First-principles data

chromium monophosphide [Pnma] by r2SCAN -> shear modulus 92 GPa, Young's modulus 204 GPa
Ga3MgCe [I-4m2] by r2SCAN+rVV10 -> bulk modulus 68 GPa
zinc(II) selenide, O(i) by the study of a defect (r2SCAN, against HSE06's band edges) -> defect's formation energy in mid-gap, under the growth that favours it 1.80 eV, interstitial's formation energy in mid-gap, from its element 0.23 eV
SnIn5Sb3Te [P1] by r2SCANh -> calculated band gap 0.42 eV
PdMgEu [Pnma] by BEEF-vdW -> density 6.36 g/cm³, energy above competing phases -36 meV/atom, states at Fermi level 0.58 per eV per atom
TiS3 [P21/m], interstitial F by r2SCAN+rVV10, against HSE06's band edges -> defect's donor level, below the conduction-band bottom 0.50 eV, defect's acceptor level, above the valence-band top 0.59 eV, defect's deepest level, from the nearer band edge 0.50 eV
SnSrSb2 [R-3m] by r2SCAN+rVV10 -> bulk modulus 45 GPa
InPu3N [Pm-3m] by r2SCAN -> net magnetic moment 3.21 μB per atom